| Formula | System | Functional | Remark | Al 2p3/2 core-level shift with respect to the substrate line [eV] |
|---|---|---|---|---|
| α-Al2O3 (0001) (hydroxylated, bridging OH: 15.3 nm⁻²) | Al atom (in C3H9Al, which has no bond to the surface; bonded to 3 C) of the adsorbed product of the step O-SiMe3* + Al2Me6 → O-Al2Me5* + SiMe4 (earlier: SiMe3(NMe2) binds at O-H and loses NMe2 as HNMe2), θ = 0.73 nm⁻² | PBEsol ΔSCF on r2SCAN+rVV10 geometries | its lab check passed, but had no case like this; the product may have lower forms | -0.11 |